Relaxed structures from a DFT study of Sn on Zn's site in ZnSe (F-43m)

They can include metastable forms, forms that only their symmetry keeps from distorting, and reference structures, such as a clean host or a free molecule. Many lattices were held, and may come from another functional. Learned potentials proposed many of the starting structures, and made any amorphous part.

A supercell with the defect (108 Se, 1 Sn and 107 Zn atoms, charge +2), relaxed in r2SCAN:
216
Lattice="0 16.9995 0 -16.9995 0 0 0 0 16.9995" pbc="T T T"
Zn -11.296 0.001 -0.001
Zn -5.704 0 0.002
Sn -0.002 0 0.004
Zn -8.499 2.841 0
Zn -5.676 5.677 0.002
Zn 0 5.703 0
Zn -14.158 8.5 -0.001
Zn -8.5 8.499 -0.002
Zn -2.841 8.499 0
Zn -11.323 11.323 0.001
Zn 0 11.294 0
Zn -8.501 14.159 0
Zn -2.908 2.91 0.075
Zn -14.092 14.089 0.074
Se -9.909 1.419 1.418
Se -4.273 1.419 1.418
Se -12.744 4.255 1.426
Se -7.085 4.253 1.416
Se -1.418 4.274 1.419
Se -15.58 7.091 1.418
Se -9.915 7.084 1.417
Se -4.254 7.086 1.416
Se -12.746 9.915 1.415
Se -7.085 9.915 1.418
Se -1.419 9.909 1.419
Se -15.583 12.725 1.418
Se -9.915 12.746 1.415
Se -4.256 12.744 1.428
Se -12.726 15.581 1.416
Se -7.091 15.58 1.42
Se -15.52 1.479 1.479
Se -1.48 15.52 1.481
Zn -8.501 0 2.841
Zn -11.313 2.838 2.836
Zn -14.162 5.688 2.836
Zn -8.5 5.673 2.837
Zn -11.326 8.5 2.837
Zn -5.674 8.5 2.837
Zn 0.001 8.5 2.841
Zn -8.5 11.326 2.837
Zn -2.839 11.312 2.836
Zn -5.688 14.162 2.839
Zn -2.912 0.074 2.911
Zn -5.69 2.853 2.854
Zn -0.075 2.911 2.911
Zn -2.854 5.691 2.854
Zn -14.146 11.31 2.852
Zn -16.926 14.088 2.911
Zn -11.31 14.147 2.853
Zn -14.086 16.923 2.911
Se -12.744 1.429 4.255
Se -7.086 1.416 4.254
Se -1.419 1.418 4.273
Se -15.572 4.256 4.254
Se -9.915 4.252 4.251
Se -4.253 4.253 4.254
Se -12.747 7.086 4.251
Se -7.084 7.084 4.251
Se -1.416 7.086 4.254
Se -15.584 9.915 4.253
Se -9.916 9.916 4.251
Se -4.252 9.914 4.252
Se -12.748 12.748 4.253
Se -7.086 12.747 4.252
Se -1.429 12.744 4.255
Se -15.582 15.582 4.273
Se -9.915 15.584 4.253
Se -4.255 15.572 4.256
Zn -5.679 0.002 5.678
Zn -0.001 0 5.703
Zn -14.163 2.839 5.686
Zn -8.5 2.838 5.673
Zn -2.853 2.853 5.691
Zn -11.331 5.669 5.668
Zn -5.673 5.672 5.673
Zn -0.002 5.678 5.678
Zn -14.162 8.5 5.673
Zn -8.5 8.5 5.672
Zn -2.839 8.5 5.674
Zn -16.998 11.321 5.678
Zn -11.328 11.327 5.672
Zn -5.67 11.33 5.669
Zn -14.148 14.147 5.69
Zn -8.5 14.162 5.674
Zn -2.838 14.161 5.688
Zn -11.323 16.997 5.677
Se -15.581 1.419 7.089
Se -9.915 1.419 7.083
Se -4.254 1.416 7.085
Se -12.747 4.252 7.084
Se -7.084 4.251 7.084
Se -1.416 4.254 7.085
Se -15.58 7.085 7.084
Se -9.916 7.083 7.083
Se -4.252 7.083 7.084
Se -12.748 9.916 7.084
Se -7.084 9.916 7.084
Se -1.419 9.914 7.084
Se -15.584 12.746 7.085
Se -9.916 12.748 7.084
Se -4.253 12.747 7.085
Se -12.747 15.584 7.084
Se -7.085 15.581 7.085
Se -1.42 15.58 7.09
Zn -14.159 0.001 8.499
Zn -8.5 0.002 8.499
Zn -2.842 0 8.5
Zn -11.326 2.838 8.499
Zn -5.673 2.838 8.501
Zn 0.001 2.841 8.5
Zn -14.161 5.674 8.499
Zn -8.5 5.672 8.5
Zn -2.838 5.673 8.501
Zn -11.328 8.5 8.5
Zn -5.672 8.499 8.5
Zn 0 8.499 8.5
Zn -14.162 11.326 8.501
Zn -8.5 11.328 8.5
Zn -2.838 11.325 8.5
Zn -11.327 14.163 8.5
Zn -5.674 14.162 8.5
Zn -0.001 14.158 8.5
Se -12.745 1.416 9.913
Se -7.084 1.418 9.915
Se -1.419 1.42 9.908
Se -15.583 4.254 9.914
Se -9.915 4.251 9.916
Se -4.251 4.251 9.915
Se -12.748 7.084 9.916
Se -7.083 7.083 9.917
Se -1.418 7.084 9.915
Se -15.582 9.916 9.915
Se -9.916 9.917 9.917
Se -4.252 9.915 9.916
Se -12.748 12.749 9.915
Se -7.084 12.748 9.916
Se -1.416 12.746 9.914
Se -15.58 15.58 9.907
Se -9.915 15.582 9.915
Se -4.253 15.584 9.915
Zn -11.322 0.003 11.322
Zn 0.001 0.001 11.293
Zn -8.498 2.838 11.326
Zn -2.836 2.837 11.314
Zn -14.145 2.854 11.308
Zn -16.997 5.677 11.322
Zn -11.326 5.673 11.327
Zn -5.668 5.668 11.332
Zn -14.162 8.501 11.326
Zn -8.499 8.5 11.328
Zn -2.838 8.499 11.326
Zn -11.331 11.332 11.331
Zn -5.672 11.328 11.328
Zn -0.003 11.323 11.322
Zn -2.852 14.146 11.31
Zn -14.163 14.163 11.313
Zn -8.5 14.163 11.326
Zn -5.677 16.997 11.322
Se -15.581 1.419 12.724
Se -9.913 1.416 12.745
Se -4.252 1.426 12.745
Se -12.745 4.254 12.746
Se -7.083 4.251 12.748
Se -1.425 4.255 12.745
Se -15.583 7.086 12.745
Se -9.915 7.084 12.748
Se -4.251 7.084 12.748
Se -12.748 9.916 12.748
Se -7.083 9.916 12.748
Se -1.416 9.914 12.746
Se -15.573 12.746 12.745
Se -9.915 12.749 12.748
Se -4.252 12.748 12.748
Se -12.746 15.574 12.744
Se -7.085 15.584 12.746
Se -1.416 15.582 12.725
Zn -14.09 0.076 14.089
Zn -16.923 2.91 14.09
Zn -11.309 2.853 14.146
Zn -14.146 5.691 14.146
Zn -2.853 11.309 14.147
Zn -5.69 14.148 14.147
Zn -0.074 14.091 14.091
Zn -2.91 16.922 14.09
Zn -8.499 0.001 14.159
Zn -5.685 2.836 14.162
Zn -8.499 5.673 14.162
Zn -2.836 5.686 14.163
Zn -11.326 8.501 14.161
Zn -5.673 8.499 14.162
Zn 0 8.5 14.158
Zn -14.162 11.314 14.162
Zn -8.5 11.327 14.162
Zn -11.313 14.164 14.161
Se -1.476 1.48 15.522
Se -15.522 15.525 15.522
Se -12.726 1.419 15.581
Se -7.09 1.419 15.581
Se -15.58 4.275 15.581
Se -9.914 4.253 15.583
Se -4.253 4.254 15.573
Se -12.745 7.086 15.583
Se -7.083 7.084 15.581
Se -1.418 7.091 15.581
Se -15.58 9.909 15.58
Se -9.915 9.916 15.581
Se -4.253 9.914 15.584
Se -12.745 12.747 15.572
Se -7.085 12.747 15.584
Se -1.417 12.725 15.582
Se -9.908 15.581 15.58
Se -4.273 15.581 15.584
Zn -14.09 2.909 16.926
Zn -2.91 14.087 16.926
Zn -11.322 5.678 16.996
Zn -5.678 11.321 16.997
